Simulation summary

NiSnSb₂ (space group No. 156)
functional: DFT-PBEsol
remark: without LO-TO splitting
highest zone-center phonon frequency: 229 cm⁻¹

Pb₇Se₆Te (space group No. 12)
functional: DFT-HSE06
shortest distance between two atoms: 3.050 Å